Computed values

Compound & Case & Functional & Remark & Φ_bare [eV] \\
\hline
pristine Al(111) & ordered monolayer of the alkyne C6H10 (R-C≡CH → RCC* + ½ H2, R = butyl), grafting density 4.84 molecules/nm², 1 per simulation cell & rev-vdW-DF2 & not checked against measurements & 4.30 \\
pristine Ir(111) & ordered monolayer of the phosphonic acid C11H23O3P (R-PO(OH)2 → RPO3H* + ½ H2, R = undec-10-enyl), grafting density 5.24 molecules/nm², 1 per simulation cell & optB88-vdW on rev-vdW-DF2 geometries & not checked against measurements; noisy by about 0.05 eV & 5.77 \\